Simulation summary

PET-OMAD-S (machine-learned potential) run on intermetallic TiIn3 [No. 139] finished: isotropic shear modulus μ (Hill approximation) = 43.99 GPa, modulus of elasticity (Hill average) = 112.0 GPa, elastic stiffness c11 = 133.4 GPa, elastic stiffness c12 = 80.51 GPa, elastic stiffness c13 = 41.70 GPa, elastic stiffness c33 = 147.0 GPa
SevenNet-0 (machine-learned potential) run on La2ZnCd2Ga2 [Cm] finished: isotropic shear modulus μ (Hill approximation) = 13.37 GPa, modulus of elasticity (Hill average) = 37.20 GPa, maximum zone-centre vibrational frequency of the computational cell = 142.3 cm^-1, E_mix (ref. La2Zn3Ga2 and La2Cd3Ga2, both C2/m) = -1.106 meV atom⁻¹, Hill-averaged Poisson ratio = 0.391, longitudinal sound speed in the polycrystalline material = 3.263 km/s
SevenNet-l3i5 (machine-learned potential) run on intermetallic Y2FeCo3 [No. 194] finished: isotropic shear modulus μ (Hill approximation) = 21.10 GPa, modulus of elasticity (Hill average) = 58.29 GPa, elastic stiffness c11 = 121.3 GPa, elastic stiffness c12 = 69.42 GPa, elastic stiffness c13 = 59.62 GPa, elastic stiffness c33 = 116.3 GPa
MACE-MPA-0 (machine-learned potential) run on CaLaSi2 [Cmcm] finished: isotropic shear modulus μ (Hill approximation) = 41.57 GPa, modulus of elasticity (Hill average) = 100.0 GPa, Hill-averaged Poisson ratio = 0.203, longitudinal sound speed in the polycrystalline material = 5.316 km/s, polycrystalline shear wave velocity = 3.245 km/s, θD from the mean sound velocity = 366.2 K